Computed values

ScYTe3 (010) (P21/m), 4.2 Å film; HISS+SOC; computed minimum direct energy gap: 2.320 eV
Sc3Pd7 (C2/m), (100) surface, 7.0 Å film; r2SCAN+SOC (remark: doubtful: it includes the strain energy of another functional's geometry); surface energy per unit area: 1.53 J m-2
Ti2ScSr3O9 (P-3m1), neutral V_Sr defect (site 2 of 2), 30-atom cell, from the pure elements; HSE06 (remark: doubtful: it includes the strain energy of another functional's geometry); E_f: 10.62 eV
Pt2SnS2Se4 (C2/m), neutral Sn_Pt defect, 27-atom cell, from the pure elements; r2SCAN+rVV10; E_f: 0.00 eV
WCr2MnO8 (100) (Cmmm), 9.5 Å film; r2SCAN (remark: not the ground state); vacuum work function: 5.74 eV
SbSnPS6 (R3), Pb_Sb defect, 1 in 4; LDA (remark: doubtful: it includes the strain energy of another functional's geometry); substitutional energy: -0.11 eV
Ag2Zr (100) (I4/mmm), 7.0 Å film; PBEsol; density of electronic states g(E) within roughly 0.2 eV on either side of the Fermi level: 1.060 states/eV per atom
InCu4Sb (F-43m), neutral Sb_Cu defect, 24-atom cell, from the pure elements; HSE06 (remark: doubtful: it includes the strain energy of another functional's geometry); E_f: 1.32 eV